First-principles data

Formula & Space group & Case & Functional & Calculated E_g (with SOC) [eV] & Calculated E_g^dir [eV] & Calculated band gap bowing parameter [eV] \\
\hline
ZnSn₀.₆₂₅Si₀.₃₇₅P₂ & I4̄2d & random solid solution & HSE06 hybrid DFT & 1.92 & 1.99 & 0.43 \\